First-principles data

| Compound | Space group | Method | Volume per atom [A^3/atom] |
|---|---|---|---|
| PbSi4C7 | P-6 | PBE+D3(BJ) | 13 |